compound & symmetry & system & theory & remark & result \\
\hline
bare Cu(111) & - & p-toluidine adsorbed, 0.88 nm² cell & RPBE//r²SCAN+rVV10 & not checked against measurements & molecular adsorption energy (negative if bound) 0.55 eV \\
LaPd2As2 & I4/mmm & r2SCAN structure & HSE06 + Boltzmann transport with a constant relaxation time & the same calculation in r2SCAN missed its lab check on Hall coefficients for a constant mean free path & ordinary weak-field Hall coefficient at 295 K (negative if electron-like) (field along a) 1.85 ×10⁻¹⁰ m³/C; ordinary weak-field Hall coefficient at 295 K (negative if electron-like) (field along c) 0.972 ×10⁻¹⁰ m³/C; ordinary weak-field Hall coefficient at 295 K (negative if electron-like) (averaged over directions) 1.56 ×10⁻¹⁰ m³/C \\
gas-phase dissociative ionization e⁻ + SbH2(SMe) → SbH(SMe) + H⁺ + 2 e⁻ & - & - & CCSD(T)//ωB97X-D3(BJ) & not checked against measurements & thermochemical threshold energy at 0 K 16.26 eV \\
CH$_{3}$CH$_{2}$CH$_{3}$_ads → CH$_{3}$CHCH$_{3}$_ads + H_ads on silicon-terminated NiSi$_{2}$(111) & - & - & rev-vdW-DF2 & not checked against measurements & reaction energy (each species adsorbed separately) -0.37 eV \\
aluminum antimonide (AlSb) & - & Mg interstitial (Mg$_{i}$) & r²SCAN+rVV10 with HSE06 band edges & a lower state may be missing; the guest may have taken a host atom's site & zero phonon line (hole capture at charge 0) 0.91 eV; relaxation energy (hole capture at charge 0) 0.47 eV; emission width at 300 K (hole capture at charge 0) 0.37 eV \\
unsupported (010) nanosheet comprising 8 cationic layers of orthorhombic Pca21-Hf$_{0.5}$Zr$_{0.5}$O$_{2}$ & - & polar axis c, Hf and Zr in alternate planes, in-plane lattice relaxed, with areas as cut, bare & LDA on r²SCAN+rVV10 geometries & not checked against measurements & surface energy (mean of both faces) 2.02 J/m2; energy relative to the bulk monoclinic (P21/c) phase 462.7 meV per cation; energy of the crystal that it was cut from relative to the bulk monoclinic (P21/c) phase 43.3 meV per cation; magnitude of the difference between its faces' vacuum levels 0.00 eV \\
indium arsenide (InAs) & F-43m & Si on In's site at the coherent twin boundary on (111), ortho-twin, in the +1 charge state & HSE06 on r²SCAN geometries & not checked against measurements & segregation energy (on the site nearest the fault plane, negative if bound, from the side of the polar fault on which the guest's energy is lower) 0.029 eV; segregation energy (on the lowest site near the fault, negative if bound, from the side of the polar fault on which the guest's energy is lower) -0.012 eV \\
monoclinic HfO$_{2}$(001)/amorphous SiO$_{2}$ stack & - & Si atom (bonded to 4 O at 1.60 to 1.65 Å; 6.7 Å into the amorphous SiO2 from the interface) in a stack & HSE06 ΔSCF & atoms' shifts narrowly missed their lab check; one small model of the interface; the frozen core made Si's shifts 12% too large in test molecules & core-level Si 2p binding-energy shift (relative to the mean line inside the amorphous SiO2) 0.03 eV \\
otherwise bare Si(001)-2×1 with a single-atomic-layer Ge termination & - & reaction PH* → P* + H* (decomposition of an adsorbed fragment; the group's H moves to a surface Ge atom that is bonded to its site) bridging neighbouring atoms of two dimers in one row (Ge and Ge), surface cell area 2.36 nm² & rev-vdW-DF2//r²SCAN+rVV10 & not checked against measurements; other bonds change too; the path was followed in a higher electronic state; the surface rearranged as it relaxed & reaction energy 0.27 eV \\
an extra Rh atom in amorphous SiO2 & - & Fermi level at mid-gap & r2SCAN & not checked against measurements; a learned potential made the glass & most stable charge state 1 e \\
Al(N(CH$_{3}$)$_{2}$)(acac)_ads → Al(N(CH$_{3}$)$_{2}$)_ads + acac_ads on a CoAl(110) slab with a mixed Al/Co surface layer & - & acac: acetylacetonate & r²SCAN+rVV10//rev-vdW-DF2 & the same calculation in rev-vdW-DF2 missed its lab check; DFT didn't follow the whole path; the slab's lower magnetic state isn't used & activation barrier from the adsorbed reactant 0.91 eV \\
low-density a-InGaZnO$_{4}$ (ρ = 4.75 g/cm³) & - & O atom (bonded to 2 In and 1 Ga; 3.21 Å from the defect) at interstitial H (charge +1; as a hydroxyl; nearest metals In at 2.7 Å, In at 2.8 Å, Zn at 2.9 Å, In at 3.2 Å and In at 3.6 Å) & r2SCAN & not checked against measurements; a learned potential made the glass; includes a lasting rearrangement of the glass; without the cell's charged background, about 0.2 eV higher per unit of positive charge; with the core hole its sign may differ & initial-state O 1s binding-energy shift (relative to its element's mean in the defect-free film) -0.01 eV; initial-state O 1s binding-energy shift (relative to the same atom without the defect) 0.09 eV \\
N-site Ge substitutional in a freestanding hexagonal BN sheet & - & - & r²SCAN+rVV10 + SOC & such values missed their lab check & transition level above valence band (+1/0) 0.23 eV; transition level relative to the vacuum level (+1/0) -5.82 eV; transition level above valence band (0/-1) 2.73 eV; transition level relative to the vacuum level (0/-1) -3.31 eV \\
C & Fd-3m & Mg on C's site, in its lowest form at each charge & DD-r²SCAN & - & lowest principal value of the elastic dipole (positive if it expands the crystal) (charge -1, Fermi level at the valence band top) 26.5 eV; middle principal value of the elastic dipole (positive if it expands the crystal) (charge -1, Fermi level at the valence band top) 34.6 eV; highest principal value of the elastic dipole (positive if it expands the crystal) (charge -1, Fermi level at the valence band top) 34.6 eV \\
SiMe3(NHSiMe3) adsorbed on bare W(110) & - & molecular adsorbate, areal density 0.88 nm⁻² & rev-vdW-DF2 & the same calculation in r2SCAN+rVV10 missed its lab check; at best metastable, as a reacted form is lower in r2SCAN+rVV10 & adsorption energy (negative if bound) -0.76 eV \\
dissociative electron capture by gaseous PH$_{2}$F to give PHF + H⁻ & - & - & PBE0-D3(BJ)//ωB97X-D3(BJ) & not checked against measurements & thermochemical threshold energy at 0 K 2.59 eV \\
the gas-phase oxidative addition Rh(CH2CHCH2)(CO)2 + NH3 → RhH(CH2CHCH2)(NH2)(CO)2 & - & - & ωB97M-V//ωB97X-D3(BJ) & - & Eckart tunneling factor at the highest transition state (100 °C) 2.1; Eckart tunneling factor at the highest transition state (200 °C) 1.6; Eckart tunneling factor at the highest transition state (300 °C) 1.4; Eckart tunneling factor at the highest transition state (400 °C) 1.2 \\
alpha-quartz SiO$_{2}$ & P3$_{2}$21 & Si-site B (B$_{Si}$), charge +1, spin 1, about C2 symmetry, nucleus: Si with 4 O at 1.60 to 1.66 Å, 3.55 Å from the atom with the most spin, mean of 2 alike & HSE06 & a lower, rearranged state exists; HSE06, which gave the structure, may spread the hole too far & net spin on the atom (in its Voronoi cell) 0.000 electrons; net p spin on the atom (in its PAW sphere) -0.002 electrons; net d spin on the atom (in its PAW sphere) 0.002 electrons \\
a single Cu adatom on TiN(111), with a full layer of O in the places of the next N & - & unreacted with the surface & PBEsol & the same calculation in r2SCAN+rVV10 missed its lab check; an idealized termination & binding energy against the free atom (positive if bound) 2.01 eV \\
amorphous gallium-zinc oxide (1:2 Ga:Zn) & - & O atom (bonded to 2 Ga and 1 Zn; 3.54 Å from the defect) at an O vacancy (charge +2; the missing O was bonded to 1 Ga and 2 Zn; nearest metals Zn at 2.1 Å, Ga at 2.5 Å, Zn at 2.5 Å, Ga at 2.6 Å and Ga at 3.7 Å) & r2SCAN & such values missed their lab check; a learned potential made the glass & quadrupole coupling C_Q of ¹⁷O 4.87 MHz; field-gradient asymmetry η 0.42 \\
reaction (Cp)* → CHCHCHCHCH* on Al-terminated θ-CuAl2(001) & - & - & rev-vdW-DF2 & not checked against measurements & reaction energy (each species adsorbed separately) 0.06 eV \\
Ge dangling bond back-bonded to three Ge atoms near the GeO$_{2}$/Ge(001) interface & - & 0.9 Å into the Ge from interface 1, total charge 0, reaction: Ge-H + H2O → Ge-OH + H2 & HSE06 & one path at one site in one model; the products have a lower arrangement; not checked against measurements & energy of the final state relative to the neutral passivated site alone and H2O in the gas 1.09 eV \\
amorphous SiOCN with 11 at.% H (Si$_{40}$O$_{40}$N$_{18}$C$_{10}$H$_{14}$ model) & - & reaction Si-O + NH3 → Si-NH2 + H-O of one molecule with one Si-O bond, local environment of one typical 1.63 Å bond: 1 O, 2 N and 1 C around the attacked Si, 2 Si around the departing O, with a 114° bond angle at the latter & r²SCAN+rVV10 & the glass is a bond-switching model & zero-point correction to the energy of the molecule beside the bond before it reacts (relative to the free gas and the empty glass) 0.09 eV; zero-point correction to the transition-state energy (relative to the free gas and the empty glass) 0.01 eV; zero-point correction to the reaction energy (from the free gas and the empty glass) 0.11 eV \\
gas-phase abstraction Ru(CH2CHCHCH2)(PhEt) + Cl → Ru(cyclo[C(CH2CH2)CHCHCHCHCH])(CH2CHCHCH2) + HCl & - & PhEt: ethylbenzene & transition-state theory with Eckart tunneling on PW6B95-D3(BJ)//ωB97X-D3(BJ) & not checked against measurements; the pair may be trapped as a complex & log10 of the rate constant in cm³ molecule⁻¹ s⁻¹ (100 °C, high-pressure limit) -9.8; log10 of the rate constant in cm³ molecule⁻¹ s⁻¹ (200 °C, high-pressure limit) -10.2; log10 of the rate constant in cm³ molecule⁻¹ s⁻¹ (300 °C, high-pressure limit) -10.5; log10 of the rate constant in cm³ molecule⁻¹ s⁻¹ (400 °C, high-pressure limit) -10.7 \\